| Formula | Symmetry | Method | Result | experiment |
|---|---|---|---|---|
| Ru2Rh | P-3m1 | PBEsol | density 12.62 g cm⁻³; average distance from each atom to its closest neighbor 2.622 angstrom; unit-cell parameter a 2.690 angstrom; cell parameter along the c axis 12.81 angstrom; mean bond length between the Rh site and its 12 nearest neighbours 2.680 angstrom | - |
| K2NiF4-type Rb2ZnF4 | I4/mmm | PBEsol | density 4.471 g cm⁻³; average distance from each atom to its closest neighbor 2.252 angstrom; unit-cell parameter a 4.135 angstrom; cell parameter along the c axis 13.57 angstrom; mean bond length between the Zn site and its 6 nearest neighbours 2.049 angstrom | a = 4.104, c = 13.28 Å (K2NiF4 type) |